Simulation summary

| Crystal | Symmetry | measured | Functional | Result |
|---|---|---|---|---|
| hexagonal F<sub>9</sub>RbZn<sub>3</sub> | P6/mmm, hexagonal | - | r2SCAN meta-GGA | magnitude of the Zn quadrupole coupling constant 4.59 MHz; position of the highest-frequency peak in the zinc NQR spectrum 1.36 MHz |
| monoclinic Nb<sub>10</sub>Ti | C2/m, monoclinic | - | r2SCAN meta-GGA | interband ε<sub>2</sub> at 3 eV 18; interband ε<sub>2</sub> at 5 eV 18 |
| monoclinic AlGe<sub>3</sub>Sr<sub>3</sub> | C2/m, monoclinic | - | r2SCAN meta-GGA | V<sub>zz</sub>(Al) 0.52 ×10²¹ V/m²; EFG asymmetry parameter η at the Al site 0.85; magnitude of the Al quadrupole coupling constant 1.85 MHz; position of the highest-frequency peak in the aluminum NQR spectrum 0.502 MHz |
| orthorhombic AgLaSSrTe<sub>2</sub> | Cmcm, orthorhombic | - | r2SCAN+rVV10 | electron effective mass for density of states calculations 0.66 mₑ; effective density of states for electrons at T = 300 K 1.3e+19 cm^-3; energy separation to the next conduction band 0.33 eV; m<sub>h</sub> 0.77 mₑ; density-of-states mass m<sub>d</sub>* for holes 0.72 mₑ; effective valence band density of states (300 K) 1.5e+19 cm^-3 |
| tetragonal MnNiPtZn | I-4m2, tetragonal | - | r2SCAN meta-GGA | magnitude of the Ni quadrupole coupling constant 9.57 MHz; position of the highest-frequency peak in the nickel NQR spectrum 4.78 MHz; V<sub>zz</sub>(Zn) -1.02 ×10²¹ V/m²; EFG asymmetry parameter η at the Zn site 0.00; magnitude of the Zn quadrupole coupling constant 3.02 MHz; position of the highest-frequency peak in the zinc NQR spectrum 0.906 MHz |
| orthorhombic Li<sub>2</sub>O | Pnma, orthorhombic | Li2O (antifluorite (C1), Fm-3m): refractive index 1.644 (at 589 nm); Li2O (cubic, Fm-3m): refractive index 1.644 (at 589 nm, 298 K) | r2SCAN shifted to the HSE06 gap | a-axis refractive index at 589 nm 1.66; refractive index along the b axis at 589 nm 1.66; index of refraction along c at a wavelength of 589 nm 1.67 |
| orthorhombic MoO<sub>6</sub>PoZn | P2<sub>1</sub>2<sub>1</sub>2, orthorhombic | - | r2SCAN+rVV10 | density-of-states mass m<sub>d</sub>* for holes 8.4 mₑ; effective valence band density of states (300 K) 6.1e+20 cm^-3; energy separation between the two highest valence bands 0.00 eV |
| C12H12AgNO3S | P21 | - | r2SCAN+rVV10 | n(Ag 4d) per atom summed over filled states 9.9; mean energy of the filled silver 4d states measured from the valence band edge -1.66 eV; n(C 2p) per atom summed over filled states 2.9; mean energy of the filled carbon 2p states measured from the valence band edge -5.16 eV; n(O 2p) per atom summed over filled states 4.9; mean energy of the filled oxygen 2p states measured from the valence band edge -3.76 eV |
| Rb3Pr2HoTe6 | C2/m | - | r2SCAN+rVV10 | n(Te 5p) per atom summed over filled states 4.8; mean energy of the filled tellurium 5p states measured from the valence band edge -1.53 eV |
| monoclinic Ir<sub>2</sub>MgNa<sub>3</sub>O<sub>6</sub> | C2/m, monoclinic | - | r2SCAN meta-GGA | electron band mass 35.00 mₑ |
| tetragonal Sn2CdBeP4 | I-4, no. 82 | - | r2SCAN meta-GGA | shear modulus of elasticity 41.1 GPa; tensile modulus 104 GPa; transverse contraction ratio 0.26; density 4.44 g/cm3; modulus of hydrostatic compression 71.6 GPa; A^U 0.49 |
| monoclinic NbPbRbSe<sub>4</sub> | P2<sub>1</sub>/m, monoclinic | - | r2SCAN+rVV10 | V<sub>zz</sub>(Nb) -3.00 ×10²¹ V/m²; EFG asymmetry parameter η at the Nb site 0.62; magnitude of the Nb quadrupole coupling constant 23.2 MHz; position of the highest-frequency peak in the niobium NQR spectrum 3.74 MHz |